TiBiAl<sub>2</sub>O<sub>6</sub> (No. 146) by SevenNet-0 (machine-learned potential) -> shear modulus (Hill average) 67.76 GPa, Young's modulus (Hill average) 177.0 GPa, elastic constant C11 279.3 GPa, elastic constant C12 135.8 GPa, elastic constant C13 87.58 GPa, elastic constant C33 214.8 GPa
Al5GaP6 (P31m) by GFN1-xTB (tight binding) -> shear modulus (Hill average) 37.18 GPa, Young's modulus (Hill average) 94.11 GPa, elastic constant C11 122.5 GPa, elastic constant C12 45.84 GPa, elastic constant C13 31.07 GPa, elastic constant C33 141.0 GPa
Cu<sub>5</sub>AuSn<sub>2</sub> (No. 38) by PET-OMat-S (machine-learned potential) -> shear modulus (Hill average) 27.40 GPa, Young's modulus (Hill average) 75.37 GPa
ordered Si<sub>0.5</sub>Ge<sub>0.5</sub>O<sub>2</sub> (No. 65) by MACE-MPA-0 (machine-learned potential) -> shear modulus (Hill average) 166.9 GPa, Young's modulus (Hill average) 408.4 GPa
Mg<sub>2</sub>CdCaTe<sub>4</sub> (No. 8) by SevenNet-0 (machine-learned potential) -> shear modulus (Hill average) 8.78 GPa, Young's modulus (Hill average) 24.32 GPa, Poisson's ratio (Hill average) 0.385, longitudinal speed of sound in a polycrystal 3.447 km/s, transverse speed of sound in a polycrystal 1.493 km/s, elastic Debye temperature 150.0 K
Ga3Al3NAs5 (Pm) by PET-MAD-S 1.6 (machine-learned potential) -> shear modulus (Hill average) 44.86 GPa, Young's modulus (Hill average) 112.3 GPa
antifluorite Mg<sub>2</sub>Pb, on the lattice of Mg2Sn by AM05 -> shear modulus (Hill average) 26.52 GPa, Young's modulus (Hill average) 67.13 GPa, elastic constant C11 78.14 GPa, elastic constant C12 32.58 GPa, elastic constant C44 29.35 GPa, Poisson's ratio (Hill average) 0.266 [observed: unstrained Mg2Pb (Fm-3m): shear modulus 28.3 GPa, Young's modulus 68.2 GPa, C11 71.7 GPa, C12 22.1 GPa, C44 30.9 GPa, Poisson's ratio 0.21]
ZnTi (Pm-3m), on the lattice of ZnLi by PET-MAD-S 1.6 (machine-learned potential) -> shear modulus (Hill average) 35.47 GPa, Young's modulus (Hill average) 98.04 GPa, elastic constant C11 150.0 GPa, elastic constant C12 132.9 GPa, elastic constant C44 81.72 GPa, Poisson's ratio (Hill average) 0.382